Calculated properties

Q: What does HSE12s give for AgRh2Zr (#123) (remark: without LO-TO splitting)?
A: The highest-frequency Γ mode without LO–TO splitting is 215 cm⁻¹.